tetragonal Ba<sub>2</sub>TaO<sub>4</sub> in I4/mmm by r2SCAN → imaginary part of the interband dielectric function at 0.5 eV 14, imaginary part of the interband dielectric function at 0.75 eV 3.9, imaginary part of the interband dielectric function at 1 eV 1.4, imaginary part of the interband dielectric function at 1.25 eV 0.42, imaginary part of the interband dielectric function at 1.5 eV 0.17, imaginary part of the interband dielectric function at 2 eV 0.35